r2SCAN meta-GGA predicts that As substituting for Si (site 3 of 4) in Ge5Si2 (Cm) (1 in 12) has an energy of substitution of 0.62 eV.

WC predicts that a tantalum atom occupying a molybdenum lattice site in scheelite-type strontium molybdate (substitution level 1/4) (remark: doubtful: it includes the strain energy of another functional's geometry) has an energy of substitution of 0.17 eV.

DFT (PBEsol) gives a manganese atom occupying a tantalum lattice site in intermetallic Ta$_{3}$Co (Pm$\bar{3}$n) (substitution level 1/24) an energy of substitution of 0.39 eV.

PET-MAD-S 1.6 (machine-learned potential) gives a phosphorus atom occupying a nitrogen lattice site (next to 3 Hf and 3 Mo) in HfZr$_{2}$MoN$_{4}$ (hafnium zirconium molybdenum nitride) (P3m1) (substitution level 1/16) an energy of substitution of 1.86 eV.

r2SCAN meta-GGA predicts that a magnesium atom occupying an indium lattice site (site 1 of 2) in intermetallic Ca$_{2}$In$_{3}$ (Fdd2) (substitution level 1/18) has an energy of substitution of 0.70 eV.

r2SCAN meta-GGA gives an antimony atom occupying a zinc lattice site in ordered Zn$_{0.5}$Cd$_{0.5}$Te (R3m) (substitution level 1/7) an energy of substitution of 2.46 eV.

r2SCAN meta-GGA predicts that a hydrogen atom occupying an oxygen lattice site (next to 2 Cd, 1 Ga and 1 In) in CdInGaO$_{4}$ (cadmium indium gallium oxide) (Cm) (substitution level 1/16) has an energy of substitution of 3.64 eV.

r2SCAN meta-GGA gives Ag substituting for Au in CaLaAuZn (F-43m) (1 in 8) an energy of substitution of 1.09 eV.

BEEF-vdW gives a phosphorus atom occupying a sulfur lattice site (next to 3 Ca and 3 Sb) in Ca$_{3}$Sb$_{2}$S$_{4}$Te$_{2}$ (R$\bar{3}$m) (substitution level 1/16) an energy of substitution of 2.06 eV.

HSE06 hybrid DFT predicts that a hafnium atom occupying a tungsten lattice site in WRuB$_{4}$ (tungsten ruthenium boride) (P$\bar{6}$m2) (substitution level 1/4) (remark: doubtful: it includes the strain energy of another functional's geometry) has an energy of substitution of 1.28 eV.

DFT (PBEsol) predicts that a barium atom occupying a lanthanum lattice site in Sr$_{2}$LaTaO$_{6}$ (strontium lanthanum tantalum oxide) (P2$_{1}$/c) (substitution level 1/4) has an energy of substitution of 4.30 eV.

DFT (PBEsol) gives a hafnium atom occupying a scandium lattice site (11-fold site) in Sc$_{6}$RuP$_{2}$ (scandium ruthenium phosphide) (P31m) (substitution level 1/18) an energy of substitution of 0.28 eV.